crystal, symmetry, system, theory, result, expt.
fcc calcium metal, Fm-3m, -, PBEsol, length of lattice vector a 5.457 Å; crystal density 1.638 g/cm3; average nearest-neighbour interatomic distance 3.859 Å; average bond length from Ca to its 12 closest atoms 3.859 Å, "a = 5.59 Å (fcc, 298 K), density 1.54 g/cm³ (fcc, 293 K, macroscopic)"
1T-stannic sulfide, -, -1% isotropic strain within the (0001) plane, r2SCAN+D3(BJ), E_strained − E_unstrained 2.650 meV atom⁻¹; mean biaxial stress (tension positive) -1.711 GPa, -